Simulation summary

## Ga3PAsSb [Imm2], on the lattice of In3PAsSb
DFT (PBEsol) results
average nearest-neighbor distance: 2.642 Å
average of the 4 shortest interatomic distances from the Ga site: 2.671 Å